Computed values

r²SCAN+U predicts that Y2Co2O7 (space group Fd-3m) has an incompressibility of 200 GPa.

r²SCAN+rVV10 predicts that Ba3Ge5Si (space group P31m) has an incompressibility of 51 GPa.

DFT-r2SCAN gives NbGaGe (space group Fdd2) an incompressibility of 148 GPa.

r²SCAN+rVV10 gives LiTlCa2O4 (space group I4/mmm) an incompressibility of 110 GPa.

DFT-r2SCAN predicts that Sr2Zr3O8 (space group C2/m) has an incompressibility of 115 GPa.

r²SCAN+rVV10 predicts that NaLiBi2Se4 (space group R-3m) has an incompressibility of 42 GPa.

DFT-r2SCAN gives Rb2MgZn2Sn2S8 (space group C2) an incompressibility of 39 GPa.

DFT-r2SCAN predicts that Fe2Co3Ga (space group P-3m1) has an incompressibility of 206 GPa.